DFT results

BP (F-43m) at 6.25% O occupancy of the P site (2.7×10²¹ O atoms per cm³), neutral impurities periodically arranged on sites of 3m symmetry, undoped crystal's r2SCAN cell dimensions, no spin-orbit interaction
functional: LAK on r2SCAN geometries
remark: not checked against measurements; other states lie between the host-like edges
calculated change in the band gap on doping (between the host-like band edges): 0.268 eV

AlN (P63mc) with C on 1.39% of the Al sites (6.7×10²⁰ cm⁻³), periodic array of neutral dopants, at the undoped r2SCAN lattice, site symmetry m, no spin-orbit coupling
functional: TASK on r2SCAN geometries
remark: not checked against measurements; another form is close in energy, and other methods may prefer it; other states lie between the host-like edges
calculated change in the band gap on doping (between the host-like band edges): -0.192 eV

heavily doped GaP (F-43m) with 1.56% substitution of P by C ([C] = 3.9×10²⁰ cm⁻³), periodic neutral impurities, r2SCAN lattice of the undoped host, spin-orbit coupling neglected
functional: LAK on r2SCAN geometries
remark: the same calculation in HSE06 missed its lab check
calculated change in the band gap on doping (between the host-like band edges): -0.003 eV

niobium-doped c-SrTiO3 (Pm-3m) (Nb on 12.5% of Ti sites, 2.1×10²¹ Nb atoms per cm³), periodic neutral impurities, r2SCAN lattice of the undoped host, spin-orbit coupling neglected
functional: TASK on r2SCAN geometries
remark: the same calculation in HSE06 missed its lab check; forms that distort the whole host were lower
calculated change in the band gap on doping (between the host-like band edges): 0.167 eV

heavily doped ZnSe (F-43m) with 3.12% substitution of Se by Br ([Br] = 6.9×10²⁰ cm⁻³), periodic neutral impurities, r2SCAN lattice of the undoped host, spin-orbit coupling neglected
functional: HSE06 on r2SCAN geometries
remark: this method missed its lab check
calculated change in the band gap on doping (between the host-like band edges): -0.061 eV

hydrogen-doped anatase TiO2 (I41/amd), 1.56% O-site substitution, 9.1×10²⁰ cm⁻³, periodic neutral impurities, r2SCAN lattice of the undoped host, spin-orbit coupling neglected
functional: TASK on r2SCAN geometries
remark: the same calculation in HSE06 missed its lab check
calculated change in the band gap on doping (between the host-like band edges): 0.099 eV

R3m-structured InGaZnO4 with 4.9×10²⁰ Ti atoms per cubic centimeter in place of 4% of its Zn atoms, gallium and zinc occupying different crystal layers, neutral dopant superlattice, r2SCAN cell parameters of the undoped host, SOC excluded
functional: LAK on r2SCAN geometries
remark: the same calculation in HSE06 missed its lab check
calculated change in the band gap on doping (between the host-like band edges): 0.009 eV

ZnTe (F-43m) with Sb on 6.25% of the Te sites (1.1×10²¹ cm⁻³), periodic array of neutral dopants, at the undoped r2SCAN+rVV10 lattice, no spin-orbit coupling
functional: LAK on r2SCAN geometries
remark: the same calculation in HSE06 missed its lab check
calculated change in the band gap on doping (between the host-like band edges): -0.134 eV